DFT results

m-hafnium oxide, Ti substituting for Hf complexed with In substituting for Hf, in the q = -1 charge state by r²SCAN -> q_Bader(O) for one atom 3.1 Å from the defect center -1.32 e, q_Bader(Hf) for one atom 3.1 Å from the defect center 2.65 e, q_Bader(O) for one atom 3.2 Å from the defect center -1.33 e, q_Bader(O) for one atom 3.6 Å from the defect center -1.33 e, q_Bader(O) for one atom 3.9 Å from the defect center -1.34 e, average Bader charge of 2 O atoms 4.1 Å from the defect center -1.35 e